Simulation summary

compound & space group & functional & bulk modulus K [GPa] \\
\hline
tetragonal BaLa$_2$Sc$_2$O$_7$ & No. 139 & r²SCAN & 147 \\
monoclinic Ba$_3$OSe$_2$ & No. 15 & r2SCAN+rVV10 & 38 \\
cubic holmium tin oxide & No. 227 & r²SCAN & 183 \\
Lu2MnCo2 & Immm & r²SCAN & 92 \\
hexagonal ordered Ta$_{1.5}$Nb$_{0.5}$S$_3$ & No. 182 & r²SCAN & 109 \\
PbSnS2 & P21/m & r2SCAN+rVV10 & 35 \\
tetragonal Ca$_2$CuO$_2$Br$_2$ & No. 139 & r2SCAN+rVV10 & 45 \\
monoclinic Zr$_2$Ni$_7$ & No. 12 & r²SCAN & 197 \\
famatinite Cu3SbS4 & I-42m & r2SCAN+rVV10 & 81 \\
monoclinic PbHg$_2$I$_6$ & No. 12 & r2SCAN+rVV10 & 13 \\
orthorhombic Ba$_2$CdAs$_2$ & No. 36 & r²SCAN & 38 \\
orthorhombic Mg$_{15}$Hf$_{48}$SnN$_{16}$ & No. 42 & r²SCAN & 125 \\
inverse trirutile Cr2WO6 & P42/mnm & r2SCAN+U & 233 \\
rhombohedral Sc$_5$Hf$_3$N$_8$ & No. 166 & r²SCAN & 237 \\
tetragonal Hf$_3$Si & No. 86 & r2SCAN+rVV10 & 136 \\
DyPt3Si2 & C2/m & r²SCAN & 180 \\
tyrrellite (CuCo$_2$Se$_4$) & - & r²SCAN & 102 \\
CeRuAsN & P4/nmm & r²SCAN & 101 \\
orthorhombic Nb$_{15}$CoB$_{16}$ & No. 35 & r²SCAN & 265 \\
Bi8MoAs7S24 & P1 & r2SCAN+rVV10 & 25 \\
B2 MnNi & - & r²SCAN & 151 \\
tetragonal Cr$_3$GeN & No. 113 & r²SCAN & 126 \\
Ba3Sb2O8 & R-3m & r²SCAN & 73 \\
cubic ordered In$_{0.75}$Ga$_{0.25}$Bi & No. 215 & r2SCAN+rVV10 & 23 \\
VFe2Be & Fm-3m & r²SCAN & 219 \\
orthorhombic Pd$_5$Al$_2$Si & No. 55 & DFT-LDA & 193 \\
hexagonal TiIrCu & No. 194 & r²SCAN & 228 \\
monoclinic K$_7$Al$_2$Sb$_5$ & No. 11 & r2SCAN+rVV10 & 22 \\
trigonal Bi$_4$CdSe$_7$ & No. 164 & r2SCAN+rVV10 & 37 \\
monoclinic SrLa$_8$Ir$_5$ & No. 12 & r²SCAN & 40 \\
tetragonal LaCo$_2$As$_2$ & No. 139 & r²SCAN & 101 \\
orthorhombic CaNb$_2$O$_4$ & No. 57 & r²SCAN & 167 \\